First-principles data

[r²SCAN] Zr2Al3 intermetallic (Fdd2): elongation of the equilibrium shape = 1.04, flatness of the equilibrium shape = 1.03, share of the equilibrium shape on its main form of face = 27 %, mean surface energy of the equilibrium shape = 1.881 J/m², formation energy of a 5 nm particle = -0.303 eV per atom, sphericity of the equilibrium shape = 0.97
[r²SCAN] YPt5As (P4/mmm): elongation of the equilibrium shape = 1, flatness of the equilibrium shape = 1.52, share of the equilibrium shape on its main form of face = 42.5 %, mean surface energy of the equilibrium shape = 1.38 J/m², formation energy of a 5 nm particle = -0.583 eV per atom, sphericity of the equilibrium shape = 0.92
[r²SCAN] TaS (tantalum monosulfide) (P-6m2) (remark: with most of the surface rearranged): elongation of the equilibrium shape = 1, flatness of the equilibrium shape = 1.08, share of the equilibrium shape on its main form of face = 72 %, mean surface energy of the equilibrium shape = 0.68 J/m², formation energy of a 5 nm particle = -0.716 eV per atom, sphericity of the equilibrium shape = 0.93
[r²SCAN] antiferrodistortive strontium titanate: elongation of the equilibrium shape = 1.08, flatness of the equilibrium shape = 1, share of the equilibrium shape on its main form of face = 23 %, mean surface energy of the equilibrium shape = 1.227 J/m², formation energy of a 5 nm particle = -3.342 eV per atom, sphericity of the equilibrium shape = 0.98
[r²SCAN] Ru4Ir5 intermetallic (I4/mmm): elongation of the equilibrium shape = 1.02, flatness of the equilibrium shape = 1, mean surface energy of the equilibrium shape = 2.81 J/m², formation energy of a 5 nm particle = 0.295 eV per atom, sphericity of the equilibrium shape = 0.92
[r²SCAN] Cs2CaCl4 (cesium calcium chloride) (I4/mmm): elongation of the equilibrium shape = 1, flatness of the equilibrium shape = 1.84, share of the equilibrium shape on its main form of face = 50 %, mean surface energy of the equilibrium shape = 0.16 J/m², formation energy of a 5 nm particle = -2.469 eV per atom, sphericity of the equilibrium shape = 0.80
[r²SCAN] Hf3Zr6N (hafnium zirconium nitride) (Cmc21): elongation of the equilibrium shape = 1.11, flatness of the equilibrium shape = 1, mean surface energy of the equilibrium shape = 1.90 J/m², formation energy of a 5 nm particle = -0.098 eV per atom, sphericity of the equilibrium shape = 0.96
[r²SCAN] Zr10Al3Sb3 (zirconium aluminum antimonide) (P-62m): elongation of the equilibrium shape = 1, flatness of the equilibrium shape = 1.09, share of the equilibrium shape on its main form of face = 36 %, mean surface energy of the equilibrium shape = 1.66 J/m², formation energy of a 5 nm particle = -0.369 eV per atom, sphericity of the equilibrium shape = 0.96
[r²SCAN] BaSO4 (Pnma): elongation of the equilibrium shape = 1.1, flatness of the equilibrium shape = 1.09, share of the equilibrium shape on its main form of face = 52 %, mean surface energy of the equilibrium shape = 0.43 J/m², formation energy of a 5 nm particle = -2.399 eV per atom, sphericity of the equilibrium shape = 0.864
[r²SCAN] Sr2ScSbO6 (P21/c): elongation of the equilibrium shape = 1.01, flatness of the equilibrium shape = 1.026, share of the equilibrium shape on its main form of face = 30 %, mean surface energy of the equilibrium shape = 1.40 J/m², formation energy of a 5 nm particle = -2.817 eV per atom, sphericity of the equilibrium shape = 0.93
[r²SCAN] Ti6Co5 intermetallic (Cmmm): elongation of the equilibrium shape = 1.01, flatness of the equilibrium shape = 1.04, share of the equilibrium shape on its main form of face = 36 %, mean surface energy of the equilibrium shape = 2.17 J/m², formation energy of a 5 nm particle = -0.029 eV per atom, sphericity of the equilibrium shape = 0.95
[r²SCAN] ScHfRu2 (Fm-3m): elongation of the equilibrium shape = 1, flatness of the equilibrium shape = 1, share of the equilibrium shape on its main form of face = 47.4 %, mean surface energy of the equilibrium shape = 2.49 J/m², formation energy of a 5 nm particle = -0.448 eV per atom, sphericity of the equilibrium shape = 0.97
[r2SCAN+rVV10] LiGeTe2 (P-1): elongation of the equilibrium shape = 1.5, flatness of the equilibrium shape = 1.392, share of the equilibrium shape on its main form of face = 34 %, mean surface energy of the equilibrium shape = 0.32 J/m², formation energy of a 5 nm particle = -0.404 eV per atom
[r2SCAN+rVV10] ScTe4 (scandium telluride) (P4/mcc) (remark: with most of the surface rearranged): elongation of the equilibrium shape = 1.36, flatness of the equilibrium shape = 1, mean surface energy of the equilibrium shape = 0.34 J/m², formation energy of a 5 nm particle = -0.568 eV per atom, sphericity of the equilibrium shape = 0.93
[r²SCAN] La3BO3N2 (Pnma): elongation of the equilibrium shape = 1.24, flatness of the equilibrium shape = 1.206, share of the equilibrium shape on its main form of face = 26 %, mean surface energy of the equilibrium shape = 1.03 J/m², formation energy of a 5 nm particle = -2.613 eV per atom, sphericity of the equilibrium shape = 0.93
[r²SCAN] Sc4SbS2 (Cmcm): elongation of the equilibrium shape = 1.24, flatness of the equilibrium shape = 1.02, share of the equilibrium shape on its main form of face = 57 %, mean surface energy of the equilibrium shape = 0.91 J/m², formation energy of a 5 nm particle = -1.426 eV per atom, sphericity of the equilibrium shape = 0.89
[r²SCAN] hexagonal magnesium diboride: elongation of the equilibrium shape = 1, flatness of the equilibrium shape = 1.13, share of the equilibrium shape on its main form of face = 46 %, mean surface energy of the equilibrium shape = 1.97 J/m², formation energy of a 5 nm particle = -0.035 eV per atom, sphericity of the equilibrium shape = 0.96
[r²SCAN] perovskite SrBiO3: elongation of the equilibrium shape = 1.01, flatness of the equilibrium shape = 1.023, share of the equilibrium shape on its main form of face = 28 %, mean surface energy of the equilibrium shape = 0.72 J/m², formation energy of a 5 nm particle = -1.907 eV per atom, sphericity of the equilibrium shape = 0.94
[r2SCAN+rVV10] ordered YTe0.5Se0.5 (R3m): elongation of the equilibrium shape = 1.03, flatness of the equilibrium shape = 1, share of the equilibrium shape on its main form of face = 53 %, mean surface energy of the equilibrium shape = 0.92 J/m², formation energy of a 5 nm particle = -1.638 eV per atom, sphericity of the equilibrium shape = 0.92
[r2SCAN+rVV10] CuGa2AsSe2 (I-4m2): elongation of the equilibrium shape = 1, flatness of the equilibrium shape = 1.42, share of the equilibrium shape on its main form of face = 50 %, mean surface energy of the equilibrium shape = 0.63 J/m², formation energy of a 5 nm particle = -0.393 eV per atom, sphericity of the equilibrium shape = 0.90
[r2SCAN+rVV10] Sr2Au17 (R-3m): elongation of the equilibrium shape = 1.07, flatness of the equilibrium shape = 1, share of the equilibrium shape on its main form of face = 26 %, mean surface energy of the equilibrium shape = 1.145 J/m², formation energy of a 5 nm particle = -0.112 eV per atom, sphericity of the equilibrium shape = 0.97
[r2SCAN+rVV10] La5PTe4 (I4/mmm): elongation of the equilibrium shape = 1, flatness of the equilibrium shape = 1.27, share of the equilibrium shape on its main form of face = 61 %, mean surface energy of the equilibrium shape = 0.55 J/m², formation energy of a 5 nm particle = -1.672 eV per atom, sphericity of the equilibrium shape = 0.80
[r2SCAN+rVV10] Li4MgAl intermetallic (Immm): elongation of the equilibrium shape = 1.07, flatness of the equilibrium shape = 1.04, mean surface energy of the equilibrium shape = 0.75 J/m², formation energy of a 5 nm particle = 0.025 eV per atom, sphericity of the equilibrium shape = 0.97
[r²SCAN] Sc5In2Bi2 intermetallic (Cmce): elongation of the equilibrium shape = 1.03, flatness of the equilibrium shape = 1.385, share of the equilibrium shape on its main form of face = 32 %, mean surface energy of the equilibrium shape = 0.94 J/m², formation energy of a 5 nm particle = -0.479 eV per atom, sphericity of the equilibrium shape = 0.92